Task: estimate the HSE06 result for a Mg–Si defect pair (Mg_Hf–Si_Hf) in monoclinic hafnium(IV) oxide (charge -1, spin 1/2, about C1 symmetry, nucleus: Si with 5 O at 1.67 to 1.84 Å, part of the defect, 1.72 Å from the atom with the most spin) (remark: this charge is never the stable one).
Answer: spin density integrated over the atom's Voronoi cell -0.004 electrons, site-projected net spin of s character (PAW sphere) -0.003 electrons, integrated p spin density inside the atomic PAW sphere -0.004 electrons and integrated d spin density inside the atomic PAW sphere 0.001 electrons

Task: estimate the LDA result for an SnS-type monolayer of PbGeSe2 (Ge and Se above, Pb and Se below) (in a form that is relaxed from a start with the two planes slid opposite ways, and the metals close together between the chalcogens, on the polar form's lattice) (remark: not checked against measurements).
Answer: relative energy (polar phase set to zero) 290.36 meV per 4-atom cell

Task: estimate the r²SCAN+rVV10 result for the band of the bend of OH bonded to Si (5 modes per cell) at the reacting site before the step O-H* + MoO2Cl2 → O-MoO2Cl* + HCl on (111) face of silicon with one OH grafted onto each outermost silicon atom (1.2 nm² cell) (remark: not checked against measurements; an idealized termination).
Answer: IR band intensity per simulation cell (electric field along the surface normal) 150 km/mol

Task: estimate the ωB97X-D3(BJ) result for the abstraction reaction VCl4 + CH3 → VCl3 + CH3Cl in the gas phase.
Answer: ΔSr(T = 298 K, P = 1 bar) 19.0 J/(mol K) and zero-point energy correction to the reaction enthalpy 16.3 kJ/mol

Q: What does HSE06 give for oxygen interstitial near the heterointerface of an amorphous Al2O3 film on amorphous InGaZnO4 (0.9 Å into the amorphous Al2O3 from interface 2, bonded to 2 O at charge +2, bonded to 3 Al at charge -2) (remark: one site in one model; not converged with the cell's size; its depth differs with its charge; this method missed its lab check)?
A: The U_eff (q = +1) is 1.09 eV and the U_eff (q = 0) is 1.29 eV.

Task: estimate the HSE06 result for a C–F defect pair (C_O–F_O) in cubic diindium trioxide (charge 0, spin 1/2, about C1 symmetry, nucleus: O with 4 In at 2.13 to 2.22 Å, 3.42 Å from the atom with the most spin) (remark: this charge is never the stable one).
Answer: ¹⁷O principal hyperfine coupling constant (smallest in magnitude) -5.72 MHz, ¹⁷O principal hyperfine coupling constant (middle by magnitude) -5.76 MHz, ¹⁷O A-tensor eigenvalue of largest magnitude -20.6 MHz and core spin-polarisation contribution to A_iso(¹⁷O) 4.06 MHz

Q: What does PBEsol ΔSCF on HSE06 geometries give for a C atom (bonded to 3 Si at 1.75 to 1.78 Å; 2.9 Å from the defect's centre; 1.0 Å into the 4H-SiC from the interface) at a C vacancy (charge 0; 2.2 Å into the 4H-SiC from the interface) in a stack of SiO2 on 4H-SiC(11-20) (remark: atoms' shifts narrowly missed their lab check; one small model of the interface; atoms move off their sites)?
A: The C 1s core-level shift relative to the mean binding energy inside defect-free 4H-SiC is -1.83 eV, the initial-state term of the C 1s XPS chemical shift, measured from the mean peak position within the 4H-SiC of the defect-free model is -1.78 eV and the C 1s CLS, final-state part (ref. mean line inside defect-free 4H-SiC) is -0.05 eV.

Q: What does r²SCAN give for an Ir substitutional on N (Ir_N) in WN (tungsten mononitride) [Pm-3m] (rich limits set by the pure elements or spontaneous vacancies, ignoring other compounds) (remark: not checked against measurements)?
A: The dissolution energy of Ir from bulk Ir (W-rich) is 3.32 eV and the dissolution energy of Ir from bulk Ir (N-rich) is 4.27 eV.